Computed values

compound  space group  case  theory  remark  result
rock-salt MgS  -  neutral O interstitial, 32-atom simulation cell, Mg-rich chemical potentials  revTPSS  doubtful: it includes the strain energy of another functional's geometry  defect formation energy -0.59 eV
Br1 Cl1 Ti1  P4/nmm, tetragonal  -  GGA-PBE  -  V/N 22.6 A^3/atom
Al2 Ga3 In1 N6  Cm, monoclinic  Ge-for-Ga substitution (site 3 of 3), x_Ge = 16.7%  PBEsol+D3(BJ)  -  computed largest eigenvalue gap in the neighborhood of the Fermi level 1.450 eV; computed HOMO-LUMO energy gap ΔE_HL 0.000 eV
RbF  Fm-3m  (001) surface, 16.4 Å film  LDA  -  surface energy per unit area 0.23 J/m^2
SrPbHfZrO6  R3m  -  GGA-PBE  doubtful  electron effective mass 0.45 m_e
Fe1 Ga3  P42/mnm, tetragonal  Ge-for-Ga substitution (3-fold site), x_Ge = 8.33%  GGA-PBEsol  -  total spin magnetic moment of the cell 0.949 μ_B; largest on-site spin moment 0.296 μ_B
C3 Hf2 Nb1  Immm, orthorhombic  -  GGA-PBEsol  -  ρ 11.44 g/cm3; average distance from each atom to its closest neighbor 2.263 Å; unit-cell parameter a 3.215 Å; length of lattice vector b 4.545 Å; unit-cell edge length c 9.654 Å; Hf–neighbour distance averaged over the 6 closest atoms 2.281 Å
ordered InSe0.75S0.25  Cm, monoclinic  freestanding sheet, 1-layer-thick film  r²SCAN+D3(BJ)  doubtful  harmonic mean of the directional hole effective masses 4.819 m_e
SnGe7Se5Te3  Pm  -  HSE06@PBE  -  computed electronic band gap 0.80 eV
C3 Ge1 Si3 Sn1  P3m1, trigonal  N-for-C substitution (next to 3 Si and 1 Sn), x_N = 8.33%  r²SCAN+D3(BJ)  -  DOS within ~0.4 eV of E_F 0.142 states/eV per atom
SnSiO4  I-4  F substituting for O, 12.5% F  RPBE  -  total spin magnetic moment of the cell 1 μ_B; largest on-site spin moment 0.453 μ_B
(100) Co2 Fe1 Ni2 surface  C2/m, monoclinic  film 14.2 angstroms in thickness  GGA-PBE  -  DOS within ~0.2 eV of E_F 1.122 states/eV per atom; electron spin polarization in an energy window around E_F -72.06 %; largest on-site spin moment 2.741 μ_B